{"formula": "orthorhombic As2Ba2Sn", "sg": "Immm, no. 71", "xc": "OFR2", "remark": "doubtful: it includes the strain energy of another functional's geometry", "enthalpy of formation [eV per atom]": -0.9}
{"formula": "tetragonal Ag2AlBO4", "sg": "I-4, no. 82", "xc": "PBEsol+D3(BJ)", "remark": "doubtful: it includes the strain energy of another functional's geometry", "enthalpy of formation [eV per atom]": -1.7}
{"formula": "Co3Pd", "sg": "P-6m2", "xc": "WC", "enthalpy of formation [eV per atom]": 0.1}
{"formula": "tetragonal H4PdSr2", "sg": "I4/mmm, no. 139", "xc": "r2SCAN meta-GGA", "enthalpy of formation [eV per atom]": -0.6}
{"formula": "tetragonal CuTiW2", "sg": "P4mm, no. 99", "xc": "HSE06 hybrid DFT", "remark": "doubtful: it includes the strain energy of another functional's geometry", "enthalpy of formation [eV per atom]": 0.2}
{"formula": "cubic Cu6PbS8W", "sg": "F-43m, no. 216", "xc": "PET-OMAD-S (machine-learned potential)", "enthalpy of formation [eV per atom]": -0.4}
{"formula": "trigonal Cu2PbSb2Sr", "sg": "P-3m1, no. 164", "xc": "DFT (PBEsol)", "enthalpy of formation [eV per atom]": -0.3}
{"formula": "VMnFeSn", "sg": "F-43m", "xc": "r2SCAN meta-GGA", "remark": "doubtful: a missing or small moment may come from starting with too little spin, or none", "enthalpy of formation [eV per atom]": 0.1}
{"formula": "rhombohedral KLuTe2", "sg": "R-3m, no. 166", "xc": "BEEF-vdW", "enthalpy of formation [eV per atom]": -1.3}
{"formula": "Na2NiPbO4", "sg": "P2/m", "xc": "DFT-LDA", "remark": "doubtful: it includes the strain energy of another functional's geometry", "enthalpy of formation [eV per atom]": -1.5}
{"formula": "cubic PZr4", "sg": "Pm-3m, no. 221", "xc": "MS2", "remark": "doubtful: it includes the strain energy of another functional's geometry", "enthalpy of formation [eV per atom]": -0.3}
{"formula": "monoclinic AgAu2CsSe2", "sg": "C2/m, no. 12", "case": "C2/m order with 33% unlike pairs", "xc": "DFT (PBEsol)", "enthalpy of formation [eV per atom]": -0.4}
{"formula": "Ag6Si2O7", "sg": "P2/c", "xc": "DFT (PBEsol)", "enthalpy of formation [eV per atom]": -1.1}
{"formula": "LiBa4Nb3O12", "sg": "Im-3m", "xc": "SevenNet-0 (machine-learned potential)", "enthalpy of formation [eV per atom]": -2.8}
{"formula": "FeNi4PdSb", "sg": "P4/mmm", "xc": "MACE-MPA-0 (machine-learned potential)", "enthalpy of formation [eV per atom]": 0.0}
{"formula": "In2AgAu3Sn3", "sg": "P3m1", "xc": "SevenNet-l3i5 (machine-learned potential)", "enthalpy of formation [eV per atom]": -0.2}
{"formula": "monoclinic AlBi2ClS4", "sg": "C2/m, no. 12", "xc": "r2SCAN meta-GGA", "enthalpy of formation [eV per atom]": -0.8}
{"formula": "orthorhombic Co2Fe3Ni6Pd", "sg": "Pmm2, no. 25", "xc": "TM", "remark": "doubtful: it includes the strain energy of another functional's geometry", "enthalpy of formation [eV per atom]": -0.1}
{"formula": "monoclinic C4H6P10", "sg": "P21/c, no. 14", "xc": "r²SCAN+D3(BJ)", "enthalpy of formation [eV per atom]": 0.3}
{"formula": "monoclinic C2Cr3N2Nb", "sg": "C2/m, no. 12", "xc": "DFT (PBEsol)", "enthalpy of formation [eV per atom]": -0.4}
{"formula": "orthorhombic InLuZr4", "sg": "Cmmm, no. 65", "xc": "DFT (PBEsol)", "enthalpy of formation [eV per atom]": -0.2}
{"formula": "ScCu2Zn", "sg": "Fm-3m", "xc": "DFT (PBEsol)", "enthalpy of formation [eV per atom]": -0.3}
{"formula": "V2CrTi", "sg": "P4/mmm", "xc": "PET-OMat-S (machine-learned potential)", "enthalpy of formation [eV per atom]": 0.1}
{"formula": "trigonal Nb3S4Se2", "sg": "P3m1, no. 156", "xc": "r²SCAN-L", "remark": "doubtful: it includes the strain energy of another functional's geometry", "enthalpy of formation [eV per atom]": -1.1}
{"formula": "trigonal Hf4S5Se5Sn", "sg": "P3m1, no. 156", "xc": "r²SCAN+D3(BJ)", "enthalpy of formation [eV per atom]": -1.5}
{"formula": "rhombohedral Cd5SSeTe3", "sg": "R3m, no. 160", "xc": "DFT (PBEsol)", "enthalpy of formation [eV per atom]": -0.4}
{"formula": "trigonal B6Bi3PSb2", "sg": "P3m1, no. 156", "xc": "WC", "remark": "doubtful: it includes the strain energy of another functional's geometry", "enthalpy of formation [eV per atom]": 0.6}
{"formula": "cubic BaHgKSb", "sg": "P-43m, no. 215", "xc": "DFT (PBEsol)", "enthalpy of formation [eV per atom]": -0.7}
{"formula": "monoclinic O8PbSb2Sn", "sg": "C2/m, no. 12", "xc": "MACE-MPA-0 (machine-learned potential)", "enthalpy of formation [eV per atom]": -1.4}
{"formula": "SrCaSnGeSe4", "sg": "P1", "xc": "TM", "remark": "doubtful: it includes the strain energy of another functional's geometry", "enthalpy of formation [eV per atom]": -1.1}
{"formula": "orthorhombic HfNiTi", "sg": "Pnma, no. 62", "xc": "DFT (PBEsol)", "enthalpy of formation [eV per atom]": -0.3}
{"formula": "tetragonal AlNaO4Si", "sg": "I-4, no. 82", "xc": "DFT (PBEsol)", "enthalpy of formation [eV per atom]": -2.8, "lab value": "AlNaO4Si (nepheline, P63): formation enthalpy -2092.8 kJ/mol (298 K)"}